Calculations on a sheet of 2H-SnS2 [P-3m1] (4 layers) with PBEsol+D3(BJ) yield a valence band maximum below the vacuum level of 6.42 eV. When SnS2 (P-3m1) is measured, the ionisation energy is 6.54 eV.